{"formula": "Sn2PbSeTe2", "sg": "#156", "xc": "PBE", "second-order elastic constant C33 [GPa]": 36.39, "second-order elastic constant C44 [GPa]": 5.26, "Poisson's ratio ν_H in the Hill approximation": 0.342, "longitudinal sound velocity v_l (polycrystalline) [km/s]": 2.617, "v_t (polycrystal) [km/s]": 1.283, "Debye temperature Θ_D from the average sound velocity [K]": 135.0}
{"formula": "ordered Ba0.5Sr0.5HfO3", "sg": "#123", "case": "biaxial ε_∥ = +1.5%, (001) plane", "xc": "PET-MAD-S 1.6+D3(BJ) (machine-learned potential)", "volume per atom [A^3/atom]": 14.5}
{"formula": "ordered AlSe0.5S0.5", "sg": "#187", "xc": "r2SCAN+rVV10", "formation enthalpy [eV atom⁻¹]": -0.93}
{"formula": "TiNb2MoCo8", "sg": "#115", "case": "biaxial ε_∥ = +1%, (100) plane", "xc": "PET-OMat-S (machine-learned potential)", "volume per atom [A^3/atom]": 12.5}